compound, symmetry, theory, result
Cl₉Cs₃Mn₂, "P1, triclinic", r2SCAN+U+rVV10, mean atomic volume 28.5 Å^3/atom
AlO₂Tl, "R32, rhombohedral", DFT (r2SCAN), volumetric mass density 7.36 g/cm³; signed distance to the hull of all other phases (positive above) -13 meV/atom; energy of cohesion 5.17 eV atom⁻¹
BrH₂O₂Sc, "Cc, monoclinic", r2SCAN+rVV10, calculated Eg 4.62 eV
CCdMg, "F4̄3m, cubic", DFT (r2SCAN), volumetric mass density 5.60 g/cm³; energy of cohesion 2.88 eV atom⁻¹; N(EF) 0.003 per eV per atom
As₂Ir₂Sr, "I4/mmm, tetragonal", DFT (r2SCAN), bulk elastic modulus 98 GPa
Au₂BaNaSb₂, "P3̄m1, trigonal", r2SCAN+rVV10, bulk elastic modulus 38 GPa
AuCs₃N₆, "P4/nbm, tetragonal", hybrid DFT (HSE06), calculated Eg 3.49 eV
F₆Pb₂Zn, "P3̄m1, trigonal", hybrid DFT (HSE06), mean atomic volume 13.6 Å^3/atom
B₄Co₄Tb, "P4₂/nmc, tetragonal", DFT-PBE, modulus of rigidity 105 GPa; Young's modulus of elasticity 274 GPa
F₇FeNiRb, "Pc, monoclinic", r2SCAN+U, mean atomic volume 13.7 Å^3/atom
PtSnTe, "P2₁3, cubic", DFT-PBE, magnetization M 0.00 μB per atom
AgLaPb, "P6₃mc, hexagonal", DFT (r2SCAN), E_f -0.62 eV atom⁻¹